DFT results

r²SCAN predicts that H_i in a-In-Zn-O (In:Zn = 1:2) (charge: -1, H–Zn bond: 1.64 Å, H–In bond: 2.18 Å, nearest O to H: 2.56 Å) (remark: a learned potential made the glass; this method's wavenumbers just missed their lab check) has a wavenumber of the stiffest harmonic H mode of 1404 cm^-1 and a H Bader charge of -0.45 e. r²SCAN predicts that a substitutional H on an O site in amorphous indium zinc oxide (In/Zn = 1/3) (q = +1, d(H–Zn) = 1.65 Å, 1.78 Å, d_min(H···O) = 2.70 Å) (remark: a learned potential made the glass; this method's wavenumbers just missed their lab check) has a wavenumber of the stiffest harmonic H mode of 1335 cm^-1 and a H Bader charge of -0.43 e. r²SCAN gives H interstitial defect in amorphous In2O3 (q = -1, d(H–In) = 2.00 Å, 2.03 Å, d_min(H···O) = 2.47 Å) (remark: a learned potential made the glass; this method's wavenumbers just missed their lab check) a wavenumber of the stiffest harmonic H mode of 1154 cm^-1 and a H Bader charge of -0.46 e. r²SCAN gives one H atom captured in an O vacancy in a-InGaZnO_x (In:Ga:Zn = 4:1:1) (q = -1, d(H–In) = 2.01, 2.02, 2.41 Å, shortest d(H–O) = 2.80 Å) (remark: a learned potential made the glass; this method's wavenumbers just missed their lab check) a wavenumber of the stiffest harmonic H mode of 1204 cm^-1 and a H Bader charge of -0.51 e. r²SCAN gives one H atom captured in an O vacancy in a-InGaSnO_x (In:Ga:Sn = 4:1:1) (defect charge -1, In–H bond of 1.77 Å, H to nearest O 2.54 Å) (remark: a learned potential made the glass; this method's wavenumbers just missed their lab check) a wavenumber of the stiffest harmonic H mode of 1575 cm^-1 and a H Bader charge of -0.44 e. r²SCAN predicts that a substitutional H on an O site in amorphous gallium zinc oxide (Ga/Zn = 1/1) (defect charge +1, Ga–H bond of 1.55 Å, H to nearest O 2.71 Å) (remark: a learned potential made the glass; this method's wavenumbers just missed their lab check) has a wavenumber of the stiffest harmonic H mode of 1913 cm^-1 and a H Bader charge of -0.39 e. r²SCAN predicts that H_i in a-In-Ga-O (In:Ga = 1:1) (q = -1, d(H–Ga) = 1.61 Å, 1.97 Å, d_min(H···O) = 2.42 Å) (remark: a learned potential made the glass; this method's wavenumbers just missed their lab check) has a wavenumber of the stiffest harmonic H mode of 1713 cm^-1 and a H Bader charge of -0.45 e. r²SCAN predicts that one H atom captured in an O vacancy in a-InGaZnO_x (In:Ga:Zn = 2:1:3) (q = -1, d(H–Zn) = 1.67, 1.78, 2.18 Å, shortest d(H–O) = 2.40 Å) (remark: a learned potential made the glass; this method's wavenumbers just missed their lab check) has a wavenumber of the stiffest harmonic H mode of 1448 cm^-1 and a H Bader charge of -0.46 e.